orthorhombic Bi6Cr2O15 in Ccc2 by r²SCAN -> dimensionless Fröhlich coupling strength for electrons 5.87, mean energy of the longitudinal polar phonons 39 meV
rhombohedral RbCeTe2 in R-3m by r2SCAN+rVV10 (remark: without LO-TO splitting) -> ω_max(Γ) 145 cm^-1
CdIn2S4 in Fd-3m, electrons by HSE06 + spin-orbit coupling -> maximum power factor per unit relaxation time (PF/τ) for Seebeck magnitudes ≥ 100 μV/K at 900 K 7.9 ×10¹⁰ W/(m K² s)
orthorhombic SrCaSn in Pnma, for T = 300 K by r²SCAN -> lattice contribution to the thermal conductivity along a within one grain of size 100 nm 1.4 W m⁻¹ K⁻¹, κL along b in a single 100 nm grain 1.7 W m⁻¹ K⁻¹, c-axis κph within one 100 nm crystallite 1.5 W m⁻¹ K⁻¹
orthorhombic Ca2InAlS5 in Cmc21 by r²SCAN -> C44 26.7 GPa, C55 33.8 GPa, C66 31.1 GPa
cubic Ca4As2Se in Fd-3m by r2SCAN+rVV10 (remark: without LO-TO splitting) -> ω_max(Γ) 259 cm^-1
rhombohedral Ba2Mg(BO3)2 in R-3m, for T = 600 K by r²SCAN -> lattice thermal conductivity along the a axis 2.0 W m⁻¹ K⁻¹, b-axis lattice thermal conductivity 2.0 W m⁻¹ K⁻¹, lattice thermal conductivity κl in the c direction 1.1 W m⁻¹ K⁻¹
rhombohedral KCd(NO2)3 in R3 by r²SCAN -> largest longitudinal piezoelectric stress constant 0.29 C m⁻², max. longitudinal piezo coefficient d 12.4 pC/N, maximum piezoelectric strain constant in shear 25.2 pC/N, absolute hydrostatic piezoelectric constant dh 3.4 pC/N, highest longitudinal piezoelectric coefficient g 168 mV m/N, maximum piezoelectric coupling k² for the thickness mode 2.3 %